Compound & Symmetry & Case & Method & Remark & Result \\
\hline
InSiTe3 & P-31m & interstitial Ga & the study of a defect in HSE06 (in r²SCAN+rVV10's lattice) & - & deepest defect energy level above the VBM or below the CBM, whichever is closer (DFT-HSE06) 0.06 eV \\
NaCl-type CaTe & - & Br-on-Te substitution & a hydrogen-like model (on r²SCAN+rVV10's band mass) & a hydrogen-like estimate & deepest defect energy level above the VBM or below the CBM, whichever is closer (DFT-HSE06) 0.04 eV; E$_{C}$ − E$_{D}$ for Br (HSE06) 0.04 eV \\
Bi2O2S & Pnnm & W on Bi's site & the study of a defect in HSE06 (with r²SCAN's lattice and size correction) & - & deepest defect energy level above the VBM or below the CBM, whichever is closer (DFT-HSE06) 0.59 eV \\